DFT results

r2SCAN+rVV10 gives a two-dimensional structure of SnMoSe₄ (Cm) (thickness of 2 layers) a D(E) averaged from about 0.2 eV below to about 0.2 eV above E_F of 0.363 states/eV per atom.

r2SCAN meta-GGA gives CoPt₄Pd (P4/mmm) a D(E) averaged from about 0.2 eV below to about 0.2 eV above E_F of 1.111 states/eV per atom, a degree of spin polarisation around E_F of -38.02 % and a maximum spin magnetic moment on a single atom of 2.230 μB.

HISS gives the (101) surface of Co2Cu2Al (I4/mmm) (8.2 Å film) (remark: doubtful: the cells may be in different spin or electronic states, so their differences needn't come from the stated change) a D(E) averaged from about 0.2 eV below to about 0.2 eV above E_F of 0.181 states/eV per atom, a degree of spin polarisation around E_F of -12.79 % and a maximum spin magnetic moment on a single atom of 1.943 μB.

r2SCAN meta-GGA predicts that the (110) face of Ti₅Zn₄Al (P4/mmm) (d_slab = 4.0 Å) has a D(E) averaged from about 0.2 eV below to about 0.2 eV above E_F of 0.585 states/eV per atom, a degree of spin polarisation around E_F of -19.68 % and a maximum spin magnetic moment on a single atom of 1.023 μB.

TM predicts that PtB (I4/mmm) has a D(E) averaged from about 0.2 eV below to about 0.2 eV above E_F of 0.095 states/eV per atom.

BEEF-vdW gives ScZrRuCo (F-43m) a D(E) averaged from about 0.2 eV below to about 0.2 eV above E_F of 0.514 states/eV per atom and an average Fermi velocity of 3.414 10⁵ m/s.

HISS predicts that a sheet of CrMnSe4 (P2/m) (1 layer) has a D(E) averaged from about 0.2 eV below to about 0.2 eV above E_F of 0.202 states/eV per atom, a degree of spin polarisation around E_F of 44.05 % and a maximum spin magnetic moment on a single atom of 3.766 μB.

BEEF-vdW predicts that the (100) surface of Mn2Ga5 (P4/mbm) (8.7 Å film) has a D(E) averaged from about 0.2 eV below to about 0.2 eV above E_F of 0.546 states/eV per atom, a degree of spin polarisation around E_F of -19.76 % and a maximum spin magnetic moment on a single atom of 3.207 μB.

HSE06 hybrid DFT predicts that Ge6SiC (Cm) has a D(E) averaged from about 0.2 eV below to about 0.2 eV above E_F of 0.036 states/eV per atom.

GGA-PBEsol gives the (0001) surface of IrRh3Cu3 (P63/m) (10.8 Å film) a D(E) averaged from about 0.2 eV below to about 0.2 eV above E_F of 1.147 states/eV per atom.

r2SCAN meta-GGA predicts that the (100) surface of V5Al3 (I4/mmm) (9.1 Å film) has a D(E) averaged from about 0.2 eV below to about 0.2 eV above E_F of 0.825 states/eV per atom.

GGA-PBEsol gives the (100) surface of LaPtRhGe2 (P4/nmm) (6.4 Å film) a D(E) averaged from about 0.2 eV below to about 0.2 eV above E_F of 0.769 states/eV per atom.

MS-PBEl predicts that WPt₃Cu₂ (P4/mmm) has a D(E) averaged from about 0.2 eV below to about 0.2 eV above E_F of 0.580 states/eV per atom.

HSE06 hybrid DFT gives a (110) slab of MgYPt₂ (about 7 Å thick, with aluminum in place of the outermost magnesium) a D(E) averaged from about 0.2 eV below to about 0.2 eV above E_F of 0.226 states/eV per atom.

r2SCAN meta-GGA predicts that the (11-20) face of V₃Ru₄Zn (R-3m) (d_slab = 10.5 Å) has a D(E) averaged from about 0.2 eV below to about 0.2 eV above E_F of 0.650 states/eV per atom.

HISS predicts that the (110) face of Au₃Sn₂Bi₂ (C2/m) (d_slab = 8.1 Å) (remark: doubtful) has a D(E) averaged from about 0.2 eV below to about 0.2 eV above E_F of 0.353 states/eV per atom.

GAM gives a (10-10) slab of Mg₃Sc₃Pd₂Au (thickness ≈ 12 Å, indices referred to the ordered cell, In substituted for the outermost Mg) a D(E) averaged from about 0.2 eV below to about 0.2 eV above E_F of 0.802 states/eV per atom.

r2SCAN+SOC predicts that the (11-20) face of NbCu₂ (P6/mmm) (d_slab = 8.5 Å) has a D(E) averaged from about 0.2 eV below to about 0.2 eV above E_F of 0.830 states/eV per atom.

BEEF-vdW predicts that the (11-20) face of BaZn (P6₃/mmc) (d_slab = 11.5 Å) has a D(E) averaged from about 0.2 eV below to about 0.2 eV above E_F of 0.878 states/eV per atom.

GGA-PBEsol predicts that the (11-20) surface of IrNi2Sb6 (P-31m) (6.6 Å film) has a D(E) averaged from about 0.2 eV below to about 0.2 eV above E_F of 0.601 states/eV per atom.

DFT-LDA gives the (100) face of MgSnP (P4/nmm) (d_slab = 17.5 Å) a D(E) averaged from about 0.2 eV below to about 0.2 eV above E_F of 0.238 states/eV per atom.

r2SCAN+rVV10 predicts that Mg₆Si₂N (Fm-3m) has a D(E) averaged from about 0.2 eV below to about 0.2 eV above E_F of 0.403 states/eV per atom.

GGA-PBEsol predicts that the (110) surface of MoPt2 (Immm) (9.0 Å film) has a D(E) averaged from about 0.2 eV below to about 0.2 eV above E_F of 0.698 states/eV per atom.

r2SCAN meta-GGA predicts that the (110) surface of RhSn2 (Fm-3m) (11.2 Å film) (remark: doubtful) has a D(E) averaged from about 0.2 eV below to about 0.2 eV above E_F of 0.469 states/eV per atom.

BEEF-vdW predicts that the (100) face of PdAuAg (C2) (d_slab = 9.2 Å) (remark: doubtful) has a D(E) averaged from about 0.2 eV below to about 0.2 eV above E_F of 0.356 states/eV per atom.

r2SCAN meta-GGA predicts that the (110) face of Ge₃Te₄ (C2/m) (d_slab = 11.4 Å) has a D(E) averaged from about 0.2 eV below to about 0.2 eV above E_F of 0.342 states/eV per atom.

GGA-PBEsol predicts that the (100) face of TaSn₂ (Fddd) (d_slab = 8.4 Å) has a D(E) averaged from about 0.2 eV below to about 0.2 eV above E_F of 0.743 states/eV per atom.

r2SCAN+SOC predicts that the (100) surface of Zr3Ta2C5 (C2/m) (18.7 Å film) has a D(E) averaged from about 0.2 eV below to about 0.2 eV above E_F of 0.354 states/eV per atom.

GGA-PBEsol gives the (110) face of HfFeIrGa (F-43m) (d_slab = 4.3 Å) a D(E) averaged from about 0.2 eV below to about 0.2 eV above E_F of 1.050 states/eV per atom, a degree of spin polarisation around E_F of -64.17 % and a maximum spin magnetic moment on a single atom of 1.681 μB.

r2SCAN+SOC gives the (101) face of Zr₅Al₃ (I4/mcm) (d_slab = 12.0 Å) a D(E) averaged from about 0.2 eV below to about 0.2 eV above E_F of 1.155 states/eV per atom.

HSE12s+SOC predicts that the (110) surface of Ta3MoSi2 (Fmm2) (6.5 Å film) has a D(E) averaged from about 0.2 eV below to about 0.2 eV above E_F of 0.434 states/eV per atom.

r2SCAN meta-GGA predicts that the (11-20) face of AuSn₂Sb (R3m) (d_slab = 6.2 Å) (remark: doubtful) has a D(E) averaged from about 0.2 eV below to about 0.2 eV above E_F of 0.392 states/eV per atom.